Crystal	Case	Theory	Remark	Result
RhGa/Si (100)	-	r2SCAN with HSE06 band edges	this method failed its lab check	electron barrier 0.60 eV; hole barrier 0.52 eV
ErZn₁₂/AlGaN₂ (0001)	-	r2SCAN with HSE06 band edges	this method failed its lab check; 4f levels left out	electron barrier 1.91 eV; hole barrier 2.27 eV
V₃Ir/diamond (100)	-	r2SCAN with HSE06 band edges	this method failed its lab check	electron barrier 3.83 eV; hole barrier 1.47 eV
a-Hf₀.₉Al₀.₁O₁.₉₅/InAlAs₂	-	r2SCAN with hybrid band edges	a learned potential made the glass; this method failed its lab check	electron barrier 1.857 eV; hole barrier 2.849 eV
orthorhombic Ni₂Ge (100)/hexagonal CdSe (112̄0)	-	r2SCAN+rVV10 with HSE06 band edges	this method failed a lab check: a barrier's change between two metals on one substrate	electron barrier 0.24 eV; hole barrier 1.22 eV
Hf5Ge3 on GaN(0001)	-	r2SCAN with HSE06 band edges	this method failed its lab check	electron barrier 0.71 eV; hole barrier 2.44 eV
MoIr on InGaAs2(001)	-	r2SCAN with HSE06 band edges	this method failed its lab check	electron barrier -0.03 eV; hole barrier 0.55 eV
bcc Cr (100)/cubic GeTe (100)	-	r2SCAN+rVV10 with HSE06 band edges	this method failed a lab check: a barrier's change between two metals on one substrate	electron barrier 0.27 eV; hole barrier 0.01 eV
ZrCo₂/GaN (0001̄)	-	r2SCAN with HSE06 band edges	this method failed its lab check	electron barrier 0.45 eV; hole barrier 2.70 eV
LaRh3 on GaN(000-1)	-	r2SCAN with HSE06 band edges	this method failed its lab check	electron barrier 1.29 eV; hole barrier 1.86 eV
Ca₅Si₃/c-BN (110)	-	r2SCAN with HSE06 band edges	this method failed its lab check	electron barrier 1.96 eV; hole barrier 3.83 eV
Sb (0001) contact to 1L-HfS₂	-	r2SCAN+rVV10 with HSE06 band edges	this method failed a lab check: a barrier's change between two contacts, against spectra	electron barrier 0.237 eV; hole barrier 1.816 eV
cubic TaN (100)/tetragonal Ba₂CaWO₆ (110)	-	r2SCAN+rVV10 with HSE06 band edges	this method failed a lab check: a barrier's change between two metals on one substrate	electron barrier 0.28 eV; hole barrier 3.96 eV
monolayer MoSSe (S side down) on TiSe2	-	r2SCAN+rVV10 with HSE06 band edges	this method failed a lab check: a barrier's change between two contacts, against spectra	electron barrier 1.022 eV; hole barrier 0.925 eV
YIn₃/ZnO (0001)	-	r2SCAN with HSE06 band edges	this method failed its lab check	electron barrier -0.66 eV; hole barrier 3.16 eV
TiNi2Ga on 6H-SiC(000-1)	-	r2SCAN with HSE06 band edges	this method failed its lab check	electron barrier 1.22 eV; hole barrier 1.69 eV
YB₁₂/4H-SiC (0001̄)	-	r2SCAN with HSE06 band edges	this method failed its lab check	electron barrier 1.60 eV; hole barrier 1.54 eV
NbO/GaN (0001̄)	-	r2SCAN with HSE06 band edges	this method failed its lab check	electron barrier 1.02 eV; hole barrier 2.14 eV
LaNi₃/GaN (0001̄)	-	r2SCAN with HSE06 band edges	this method failed its lab check	electron barrier 1.06 eV; hole barrier 2.09 eV
Ba/AlGaN₂ (101̄0)	-	r2SCAN with HSE06 band edges	this method failed its lab check	electron barrier 1.10 eV; hole barrier 3.08 eV
CuPd(110) on Sn-ended CaSnO3(010) (orthorhombic perovskite structure)	-	r2SCAN+rVV10 with HSE06 band edges	-	electron barrier 1.60 eV
interfacial Te_As in NiAl(001)/GaAs(001)	1.56×10¹⁴ per cm²	r2SCAN meta-GGA	a lone dopant may differ; an idealized interface; this method failed its lab check on Si and Ge	electron barrier 0.24 eV; hole barrier 0.72 eV
hexagonal WN (101̄2)/orthorhombic BaTiO₃ (100)	-	r2SCAN+rVV10 with HSE06 band edges	this method failed a lab check: a barrier's change between two metals on one substrate	electron barrier 0.42 eV; hole barrier 3.10 eV
TiSe/ZnO (101̄0)	-	r2SCAN with HSE06 band edges	this method failed its lab check	electron barrier -0.29 eV; hole barrier 2.79 eV